- ZnTe(110) grown on cubic CdSe(110): r²SCAN+rVV10 with HSE06 band edges valence band discontinuity ΔE_v (positive if higher in ZnTe) 0.821 eV, conduction band discontinuity ΔE_c (positive if higher in ZnTe) 1.47 eV [observed: the interface of ZnTe with CdSe: valence band offset = 0.7 eV (ZnTe's edge is the higher, derived from conduction offset and gaps), conduction band offset = 1.35 eV (ZnTe's edge is the higher, film)]
- HfSe3(001) grown on ErNiSb(110): r²SCAN+rVV10 with HSE06 band edges (remark: 4f levels left out) valence band discontinuity ΔE_v (positive if higher in HfSe3) -0.854 eV, conduction band discontinuity ΔE_c (positive if higher in HfSe3) -0.425 eV